Simulation summary

We ran r2SCAN on Hf1 La2 O6 Pb1 [P4/mmm, No. 123] (remark: doubtful) and found that its density of states within about 0.2 eV of the Fermi level is 0.620 states/eV per atom.
When N2 Sn1 Ti4 Zn1 [P-6m2, No. 187] is calculated with LDA, the density of states within about 0.2 eV of the Fermi level is 0.559 states/eV per atom.
When rock-salt ZrC [Fm-3m, No. 225] is calculated with PBE, the density of states within about 0.2 eV of the Fermi level is 0.154 states/eV per atom and the mean Fermi velocity is 5.616 10⁵ m/s.
We ran revPBE on Ta1 W3 [Pm-3n, No. 223] (remark: doubtful) and found that its density of states within about 0.2 eV of the Fermi level is 0.706 states/eV per atom.
When Al1 Cu1 Ni1 Ru1 [P4mm, No. 99] (ε_[001] = +1%, uniaxial) is calculated with r2SCAN, the density of states within about 0.2 eV of the Fermi level is 0.933 states/eV per atom and the mean Fermi velocity is 2.734 10⁵ m/s.
When Nb1 O6 Pb2 Zr1 [Fm-3m, No. 225] is calculated with optB86b-vdW, the density of states within about 0.2 eV of the Fermi level is 0.409 states/eV per atom.
We ran PBE on Sb2 V3 [R-3m, No. 166] ((0001)-plane biaxial strain: +1%) and found that its density of states within about 0.2 eV of the Fermi level is 0.907 states/eV per atom, its energy relative to the unstrained cell is 2.754 meV/atom and its mean in-plane stress, positive in tension is 2.462 GPa.
We ran PBE on Au1 In2 [P-3m1, No. 164] (fixed CuIn2 cell) and found that its density of states within about 0.2 eV of the Fermi level is 0.321 states/eV per atom and its mean Fermi velocity is 11.12 10⁵ m/s.
When C1 P2 Ta3 [R32, No. 155] is calculated with PBE, the density of states within about 0.2 eV of the Fermi level is 0.667 states/eV per atom, the shear modulus (Hill average) is 104.0 GPa, the Young's modulus (Hill average) is 270.1 GPa, the elastic constant C11 is 315.9 GPa, the elastic constant C12 is 164.0 GPa and the elastic constant C13 is 158.5 GPa.
We ran r2SCAN on Al3 Pt2 [P-3m1, No. 164] (at 16 GPa) and found that its density of states within about 0.2 eV of the Fermi level is 0.154 states/eV per atom and its melting point is 1834 K. Measurements on Al3 Pt2 (P-3m1) at ambient pressure find a melting point of 1521 °C (congruent).
When Co1 Fe1 [P-6m2, No. 187] is calculated with LAK (remark: doubtful), the density of states within about 0.2 eV of the Fermi level is 1.753 states/eV per atom and the mean Fermi velocity is 2.497 10⁵ m/s.
We ran vdW-DF-C09 on FeNi5 [P-3m1] (+2.4% uniaxial strain along [0001]) and found that its density of states within about 0.2 eV of the Fermi level is 1.404 states/eV per atom, its spin polarisation near the Fermi level is -73.53 % and its largest spin moment on one atom is 2.492 μB.
We ran TPSS on Ga1 Na1 S1 Se1 [P3m1, No. 156] (fixed AgGaSSe cell) and found that its density of states within about 0.2 eV of the Fermi level is 0.679 states/eV per atom.
When Al1 Co1 Cu1 Ti1 [P4mm, No. 99] ((001)-plane biaxial strain: +1.6%) is calculated with vdW-DF-cx, the density of states within about 0.2 eV of the Fermi level is 0.749 states/eV per atom and the mean Fermi velocity is 2.921 10⁵ m/s.
We ran PBEsol on L12 Ni3Mn [Pm-3m] and found that its density of states within about 0.2 eV of the Fermi level is 1.132 states/eV per atom, its spin polarisation near the Fermi level is 10.50 %, its largest spin moment on one atom is 3.067 μB, its Drude plasma energy (mean over directions) is 5.253 eV and its resistivity times mean free path, ρλ (mean over directions) is 7.261 10⁻¹⁶ Ω m². In the lab, it shows an ordered moment of 3.15 μB (for Mn, atomically ordered alloy, approximate value).
We ran SCAN on PdAu3 [Pm-3m] (on the lattice of NiAu3) and found that its density of states within about 0.2 eV of the Fermi level is 0.315 states/eV per atom.
When Ge2 Pd1 Pt1 [Pmn21, No. 31] is calculated with PBE, the density of states within about 0.2 eV of the Fermi level is 0.280 states/eV per atom.
We ran PBE on Ag2 Ce1 Mg4 Pt1 [R-3m, No. 166] (ε_[11-20] = -1.5%, uniaxial) and found that its density of states within about 0.2 eV of the Fermi level is 1.551 states/eV per atom, its spin polarisation near the Fermi level is 63.50 % and its largest spin moment on one atom is 0.901 μB.
When Nb2 Se3 [P21/m, No. 11] is calculated with SCAN, the density of states within about 0.2 eV of the Fermi level is 0.445 states/eV per atom.
When Co1 Ge2 Zr1 [Pmc21, No. 26] is calculated with PBE, the density of states within about 0.2 eV of the Fermi level is 0.593 states/eV per atom, the spin polarisation near the Fermi level is -8.53 % and the largest spin moment on one atom is 0.183 μB.
When Sn2Si3C4Ge [R3m] is calculated with r2SCAN, the density of states within about 0.2 eV of the Fermi level is 0.167 states/eV per atom.
We ran PBE on Au1 Cu1 Sn8 [C222, No. 21] ((100)-plane biaxial strain: -3.6%) and found that its density of states within about 0.2 eV of the Fermi level is 0.413 states/eV per atom, its energy relative to the unstrained cell is 23.43 meV/atom and its mean in-plane stress, positive in tension is -4.208 GPa.
We ran PBEsol on a sheet of Ge and found that its density of states within about 0.2 eV of the Fermi level is 0.138 states/eV per atom and its mean in-plane Young's modulus of the sheet is 55.32 N/m.
When Ga3 In1 Te4 [P3m1, No. 156] is calculated with PBEsol+D3(BJ), the density of states within about 0.2 eV of the Fermi level is 0.021 states/eV per atom.
We ran r2SCAN+rVV10 on Ga1 In2 Se1 Te2 [Immm, No. 71] (ε_[010] = +3%, uniaxial) and found that its density of states within about 0.2 eV of the Fermi level is 0.339 states/eV per atom.
When Hf1 Si4 W1 [Amm2, No. 38] (fixed TiWSi4 cell) is calculated with PBEsol, the density of states within about 0.2 eV of the Fermi level is 0.419 states/eV per atom.
We ran r2SCAN on B2 HfRu [Pm-3m] and found that its density of states within about 0.2 eV of the Fermi level is 0.196 states/eV per atom and its mean Fermi velocity is 7.770 10⁵ m/s.
We ran AM05 on Ge1 Ir3 Si2 Ti3 [P-62m, No. 189] (fixed Ti3Co3GeSi2 cell) and found that its density of states within about 0.2 eV of the Fermi level is 0.550 states/eV per atom.
We ran LDA on Fe3 Mn1 [C2/m, No. 12] (+1.5% strain along [100], no Poisson relaxation) and found that its density of states within about 0.2 eV of the Fermi level is 1.663 states/eV per atom, its mean Fermi velocity is 2.911 10⁵ m/s, its energy relative to the unstrained cell is 4.475 meV/atom and its uniaxial stress, positive in tension is 9.579 GPa.
When Nb1 P1 [P-6m2, No. 187] (under biaxial strain of +1.5% in the (0001) plane, other dimensions fixed) is calculated with PBEsol, the density of states within about 0.2 eV of the Fermi level is 0.275 states/eV per atom, the mean Fermi velocity is 3.172 10⁵ m/s, the energy relative to the unstrained cell is 8.163 meV/atom and the mean in-plane stress, positive in tension is 5.637 GPa.
We ran LDA on Mo2 N3 Ru1 [P-6m2, No. 187] and found that its density of states within about 0.2 eV of the Fermi level is 0.524 states/eV per atom.
When N3 Ta1 W2 [P-6m2, No. 187] is calculated with AM05, the density of states within about 0.2 eV of the Fermi level is 0.417 states/eV per atom.